compound	space group	method	result
HgCu2SiS4	I-4, tetragonal	r2SCAN+rVV10	cell volume per atom 19.1 Å^3/atom
tetragonal CoS	P4/nmm, tetragonal	r²SCAN	decomposition energy ΔEd (compound minus competing phases) 146 meV atom⁻¹
LiFeScS3	P6322	r²SCAN	theoretical density 3.32 g/cm^3; decomposition energy ΔEd (compound minus competing phases) 64 meV atom⁻¹; cohesive energy of the solid 4.66 eV/atom
BiRbGeS4	P21/c, monoclinic	r2SCAN+rVV10	net magnetization 0.00 μB/atom